Q: What does PBEsol give for CsCuF6 (space group R-3, no. 148)?
A: The energy of formation is -1.5 eV per atom.